DFT results

[HSE06] FeLi2Br4 (Cmmm, #65), Bi at the Fe position (Bi_Fe), 1 of 4 replaced: calculated gap between filled and empty levels = 0.412 eV, net spin moment of the cell = 11 μB, largest spin moment on one atom = 3.522 μB
[DD-RSH-CAM] VAg3S3Se (R3m, #160), neutral vanadium self-interstitial, supercell of 32 atoms: calculated gap between filled and empty levels = 1.484 eV, net spin moment of the cell = 5 μB, largest spin moment on one atom = 2.525 μB
[r²SCAN+rVV10] stannite CFTS, Cd at the Cu position (Cd_Cu), 1 of 8 replaced (remark: not the ground state): calculated gap between filled and empty levels = 0.000 eV
[LDA] chalcopyrite copper indium diselenide (I-42d, #122), Hf at the In position (Hf_In), 1 of 8 replaced: calculated gap between filled and empty levels = 0.000 eV